Task: estimate the r2SCAN meta-GGA result for a (0001)-oriented Bi$_{10}$Te$_3$ surface in R-3m, No. 166.
Answer: γ$_{surf}$ 0.1 J m-2

Q: What does r2SCAN meta-GGA give for a (310)-oriented Ta$_4$Nb$_4$Mo surface in I4/mmm, No. 139?
A: The γ$_{surf}$ is 2.7 J m-2.

Task: estimate the r2SCAN meta-GGA result for a (11-1)-oriented LiNdO$_2$ surface in P2$_1$/c, No. 14.
Answer: γ$_{surf}$ 0.9 J m-2

Task: estimate the r2SCAN meta-GGA result for the (10-1) facet of CaGa$_2$O$_4$ (monocalcium gallate) in P2$_1$, No. 4.
Answer: γ$_{surf}$ 1.1 J m-2

Q: What does r2SCAN meta-GGA give for a (011)-oriented La$_3$Au$_9$In$_2$ surface in Immm, No. 71?
A: The γ$_{surf}$ is 0.8 J m-2.

Q: What does r2SCAN meta-GGA give for a (201)-oriented Y$_3$PtGe$_2$ surface in Pnma, No. 62?
A: The γ$_{surf}$ is 1.2 J m-2.

Q: What does r2SCAN meta-GGA give for a (114)-oriented Mg$_7$Hg$_4$Zn$_4$GeS$_{16}$ surface in I-4, No. 82?
A: The γ$_{surf}$ is 0.4 J m-2.

Task: estimate the r2SCAN meta-GGA result for the (10-1) surface of V2Cu in P21/m.
Answer: γ$_{surf}$ 2.3 J m-2

Task: estimate the r2SCAN meta-GGA result for a (001)-oriented TmYPd surface in Pnma, No. 62.
Answer: γ$_{surf}$ 1.1 J m-2

Task: estimate the r2SCAN meta-GGA result for the (100) surface of PdHg in P213.
Answer: γ$_{surf}$ 0.8 J m-2

Task: estimate the RPBE result for the (116) surface of CePt2In6Sn in I4/mmm.
Answer: γ$_{surf}$ 0.6 J m-2

Q: What does DFT (PBEsol) give for a (20-21)-oriented GaTi$_3$N$_2$ surface in P6$_3$/mmc, No. 194?
A: The γ$_{surf}$ is 1.9 J m-2.

Q: What does r2SCAN meta-GGA give for a (201)-oriented Hf$_3$TiN surface in C2/m, No. 12?
A: The γ$_{surf}$ is 2.0 J m-2.

Q: What does r2SCAN meta-GGA give for the (100) surface of Ta3Os2 in Cmm2?
A: The γ$_{surf}$ is 3.1 J m-2.

Q: What does r2SCAN meta-GGA give for a (001)-oriented KBaAsO$_4$ surface in Pnma, No. 62?
A: The γ$_{surf}$ is 0.6 J m-2.

Q: What does r²SCAN+rVV10 give for a (105)-oriented Sc$_3$GeS$_2$ surface in Immm, No. 71?
A: The γ$_{surf}$ is 1.0 J m-2.

Task: estimate the r2SCAN meta-GGA result for a (112)-oriented Zr$_3$Ag$_4$ surface in I4/mmm, No. 139.
Answer: γ$_{surf}$ 1.6 J m-2

Task: estimate the r²SCAN+rVV10 result for a (20-1)-oriented Cs$_4$KBi$_4$ surface in C2/m, No. 12 (remark: perhaps lowered by a distortion).
Answer: γ$_{surf}$ 0.2 J m-2

Q: What does r2SCAN meta-GGA give for a (110)-oriented double perovskite barium indium tantalate surface?
A: The γ$_{surf}$ is 1.4 J m-2.

Task: estimate the r2SCAN meta-GGA result for a (001)-oriented La$_{27}$Pt$_{17}$Sn surface in P1, No. 1.
Answer: γ$_{surf}$ 0.8 J m-2

Task: estimate the r2SCAN meta-GGA result for a (10-11)-oriented Ba$_3$OsN$_3$ surface in P6$_3$/m, No. 176.
Answer: γ$_{surf}$ 0.6 J m-2

Q: What does r2SCAN meta-GGA give for the (111) surface of Gd3AlN in Pm-3m?
A: The γ$_{surf}$ is 1.3 J m-2.

Q: What does r2SCAN meta-GGA give for a (30-2)-oriented Ti$_7$Ta$_8$PtC$_{16}$ surface in P-1, No. 2?
A: The γ$_{surf}$ is 1.6 J m-2.

Q: What does r2SCAN meta-GGA give for a (010)-oriented Ca$_3$VN$_3$ surface in Cmcm, No. 63?
A: The γ$_{surf}$ is 0.8 J m-2.

Q: What does r2SCAN meta-GGA give for a (211)-oriented La$_2$Pt$_2$O$_7$ surface in Fd-3m, No. 227?
A: The γ$_{surf}$ is 1.6 J m-2.

Task: estimate the r2SCAN meta-GGA result for the (321) surface of Th3Ni3Ge4 in I-43d (no spin).
Answer: γ$_{surf}$ 1.3 J m-2

Q: What does r²SCAN+U+rVV10 give for a (01-1)-oriented AlVO$_3$ surface in R-3, No. 148?
A: The γ$_{surf}$ is 1.8 J m-2.

Q: What does r2SCAN meta-GGA give for a (101)-oriented TiVO$_4$ surface in C222$_1$, No. 20?
A: The γ$_{surf}$ is 0.7 J m-2.

Q: What does r2SCAN meta-GGA give for the (010) surface of Ag2W2O7 in P-1?
A: The γ$_{surf}$ is 0.3 J m-2.

Q: What does r²SCAN+rVV10 give for a (110)-oriented K$_2$GeAs$_2$ surface in Ibam, No. 72?
A: The γ$_{surf}$ is 0.3 J m-2.

Q: What does r2SCAN meta-GGA give for a (310)-oriented Ca$_3$Os$_4$Ge$_4$ surface in I-43m, No. 217 (remark: perhaps lowered by a distortion)?
A: The γ$_{surf}$ is 1.6 J m-2.

Q: What does r²SCAN+U+rVV10 give for a (101)-oriented Hf$_2$WO$_6$ surface in C2/m, No. 12?
A: The γ$_{surf}$ is 1.4 J m-2.